Calculated properties

WC predicts that AuTi2C (R-3m, rhombohedral) (remark: doubtful: it includes the strain energy of another functional's geometry) has an E_form of -0.7 eV atom⁻¹. PBEsol predicts that Cr6O (P-31m, trigonal) has an E_form of -0.1 eV atom⁻¹. OFR2 gives SnPtBa (P-6m2, hexagonal) a mean density of states in a window of roughly ±0.2 eV centred on EF of 0.842 states/eV per atom and a ⟨vF⟩ of 4.073 10⁵ m/s. r2SCAN gives Ge5Si3C2 (R3m, rhombohedral) a mean density of states in a window of roughly ±0.2 eV centred on EF of 0.093 states/eV per atom, a Hill-averaged shear modulus GH of 65.90 GPa, a modulus of elasticity (Hill average) of 161.7 GPa, a C11 of 172.6 GPa, a C12 of 54.14 GPa and a C13 of 47.38 GPa. PET-MAD-S 1.6 (machine-learned potential) gives AlGaB2P4 (Cm, monoclinic) a Debye temperature from elastic wave velocities of 668.8 K. r2SCAN+rVV10 gives FeCoNiZnN (Pmmm) a net spin moment of 0.8 μB per atom. r2SCAN predicts that InAgAu2 (P4/mmm, tetragonal) (remark: doubtful: it relaxed to a cell whose proportions differ from the given one's by over 8%) has an average volume per atom of 18 A^3/atom. PBEsol gives Ag4Ti3Zr (P4mm, tetragonal) a mean density of states in a window of roughly ±0.2 eV centred on EF of 0.594 states/eV per atom, a Hill-averaged shear modulus GH of 53.62 GPa, a modulus of elasticity (Hill average) of 141.3 GPa, a C11 of 219.1 GPa, a C12 of 57.29 GPa and a C13 of 111.6 GPa. HSE06 predicts that TaBa2O4 (I4/mmm, tetragonal) has a mean density of states in a window of roughly ±0.2 eV centred on EF of 0.240 states/eV per atom, a Hill-averaged shear modulus GH of 51.72 GPa, a modulus of elasticity (Hill average) of 135.0 GPa, a C11 of 214.4 GPa, a C12 of 52.81 GPa and a C13 of 77.87 GPa. PBEsol gives Al3InAsP3 (Amm2, orthorhombic) (remark: without LO-TO splitting) an ω_max(Γ) of 414 1/cm. MACE-MPA-0 (machine-learned potential) gives CaMg3Se4 (Cm) (remark: doubtful: the cell and its end members may not have kept one structure) a formation energy referenced to the P63mc phases of MgSe and CaSe of 53.69 meV/atom. r2SCAN gives VMoTe4 (P-6m2, hexagonal) (-3% uniaxial strain along [1-100]) a net spin moment of 0.2 μB per atom. PBEsol predicts that Ti3HfN2 (Imma, orthorhombic) has an average volume per atom of 13 A^3/atom. r2SCAN gives SnCd4GeO8 (C2/m, monoclinic) (+0.5% biaxial strain in the (010) plane) (remark: without LO-TO splitting) an ω_max(Γ) of 634 1/cm. optB88-vdW predicts that Hf2Ti2CN3 (P3m1) has an E_form of -1.6 eV atom⁻¹. r2SCAN predicts that Zn3Ag3Au3Zr2Hf (Imm2, orthorhombic) has an average volume per atom of 18 A^3/atom. HSE06 predicts that NiZnP (P4/nmm, tetragonal) has a mean density of states in a window of roughly ±0.2 eV centred on EF of 0.282 states/eV per atom, a Hill-averaged shear modulus GH of 61.64 GPa, a modulus of elasticity (Hill average) of 161.0 GPa, a C11 of 210.3 GPa, a C12 of 80.60 GPa and a C13 of 99.40 GPa. HSE06+D3 predicts that HfSe2 (R-3m, rhombohedral) (at 4 GPa) has a ΔV/V of -10.78 %. PET-MAD-S 1.6 (machine-learned potential) predicts that LuNa3BrCl5 (P1, triclinic) has a min. optical phonon freq. at Γ (imag. as negative) of 58.26 1/cm. PBEsol gives AuCuLaMg (R3m, rhombohedral) an E_form of -0.4 eV atom⁻¹. LDA predicts that Ta2BaO6 (C2/m, monoclinic) has an average volume per atom of 15 A^3/atom. r2SCAN predicts that K2TlVSe4 (I-42m) has a theoretical lowest direct band-gap energy E_dir of 1.482 eV. PET-OMAD-S (machine-learned potential) gives SnMg2GeAs4 (I-4, tetragonal) a shear sound speed (polycrystalline) of 2.223 km s⁻¹ and a Debye temperature from elastic wave velocities of 249.9 K. HSE06 gives HgLaMg2P3 (P6_3/mmc, hexagonal) a theoretical lowest direct band-gap energy E_dir of 0.582 eV.